Simulation summary

[HISS] trigonal Pt2BiTe3 (space group P-3m1, trigonal), Sb-for-Bi substitution (Sb_Bi), 1 in every 6 substituted: average DOS within approximately ±0.4 eV of the Fermi level = 0.278 states/eV per atom
[DFT-HSE06] tetragonal Li3Hg2In3S8 (space group P-4, tetragonal): crystal density = 4.500 g cm⁻³, average nearest-neighbor distance = 2.465 angstrom, lattice constant a = 5.773 angstrom, unit-cell edge length c = 11.33 angstrom, average distance d_avg from S to the 4 nearest atoms = 2.485 angstrom
[mBEEF] 2H-MoSe2 (space group P63/mmc), Pd substituting for Mo, 1 in 8 (remark: doubtful: it includes the strain energy of another functional's geometry): substitution energy = 3.48 eV
[DFT (LDA)] rhombohedral Ti2PtNiSi2 (space group R3m, rhombohedral): calculated largest spacing between adjacent energy levels near the Fermi level = 0.902 eV, calculated occupied-unoccupied gap = 0.902 eV